compound	symmetry	functional	result
AuLaP2Zn	P3m1, trigonal	r2SCAN	magnitude of the Zn quadrupole coupling constant 2.57 MHz; highest Zn NQR frequency 0.772 MHz
tetragonal NiPd$_2$Zn$_3$	P4/mmm, No. 123	r2SCAN	magnitude of the Pd quadrupole coupling constant 81.0 MHz; highest Pd NQR frequency 24.3 MHz
tetragonal GdKO$_7$Ta$_2$	P4/mmm, No. 123	r2SCAN	magnitude of the Gd quadrupole coupling constant 141 MHz; highest Gd NQR frequency 70.5 MHz; EFG tensor eigenvalue V$_{zz}$ for Ta -15.3 ×10²¹ V/m²; asymmetry parameter of the electric field gradient at Ta 0.00; magnitude of the Ta quadrupole coupling constant 1176 MHz; highest Ta NQR frequency 252 MHz
orthorhombic RhTiZr	Imma, No. 74	r2SCAN	magnitude of the Ti quadrupole coupling constant 14.2 MHz; highest Ti NQR frequency 2.96 MHz; EFG tensor eigenvalue V$_{zz}$ for Rh -8.96 ×10²¹ V/m²; asymmetry parameter of the electric field gradient at Rh 0.43
tetragonal BaMgTl	P4/nmm, No. 129	r2SCAN	magnitude of the Mg quadrupole coupling constant 0.729 MHz; highest Mg NQR frequency 0.219 MHz; EFG tensor eigenvalue V$_{zz}$ for Tl 7.16 ×10²¹ V/m²; asymmetry parameter of the electric field gradient at Tl 0.00
rhombohedral Cl$_6$RhTl$_2$	R-3, No. 148	r2SCAN+rVV10	magnitude of the Cl quadrupole coupling constant 33.9 MHz; highest Cl NQR frequency 17.0 MHz
orthorhombic CoNZr$_2$	Cmcm, No. 63	r2SCAN	magnitude of the N quadrupole coupling constant 0.914 MHz; highest N NQR frequency 0.694 MHz
rhombohedral CoFe$_4$Ge$_2$	R-3m, No. 166	r2SCAN	magnitude of the Ge quadrupole coupling constant 21.6 MHz; highest Ge NQR frequency 3.60 MHz